Calculated properties

We ran transition-state theory on rev-vdW-DF2//r²SCAN+rVV10 on the reaction N-H* + Hf(NMe2)4 → N-Hf(NMe2)3* + HNMe2 (Hf(NMe2)4 = tetrakis(dimethylamido)hafnium) at a full inhibitor layer of 2,2,6,6-tetramethyl-3,5-heptanedione (enol) (bound by Hthd + NH2* → C11H19O2* + NH3; 1.7 per nm²) on amorphous Si3N4 with 4.3 NH2 and 4.3 NH per nm² (1.16 nm² cell, gas at 10 Pa) (remark: not checked against measurements; from a constrained structure, not a true saddle; its edge-sharing tetrahedra may be unusually reactive; one patch of a glass that a learned potential made; the final products' energy is unknown; the slab has a lower form; with estimated vibrations) and found that its log10 of the net rate per site in s⁻¹ at 150 °C, ignoring competing reactions is -76.4, its log10 of the net rate per site in s⁻¹ at 250 °C, ignoring competing reactions is -63.1 and its log10 of the net rate per site in s⁻¹ at 350 °C, ignoring competing reactions is -54.0.

When the reaction [C6H17N2Si]* + Mo(C6H6)2 → [C6H17N2Si]Mo(C6H6)* + C6H6 at a full inhibitor layer of bis(dimethylamino)dimethylsilane (bound by SiMe2(NMe2)2 → SiC6H17N2* + ½ H2; 2.0 per nm²) on bare (110) face of molybdenum (1.54 nm² surface unit cell, gas-phase pressure of 10 Pa) is calculated with transition-state theory on optB88-vdW//r²SCAN+rVV10 (remark: not checked against measurements; a spectator ligand has slipped on or left its metal; a structure isn't fully relaxed; from a constrained structure, not a true saddle; with estimated vibrations), the log10 of the net rate per site in s⁻¹ at 150 °C, ignoring competing reactions is -22.9, the log10 of the net rate per site in s⁻¹ at 250 °C, ignoring competing reactions is -18.0 and the log10 of the net rate per site in s⁻¹ at 350 °C, ignoring competing reactions is -14.6.